* LiLa₂RuO₆ (space group C2/m), biaxially strained by -1.2% in the (001) plane: HSE06 computed band gap 2.23 eV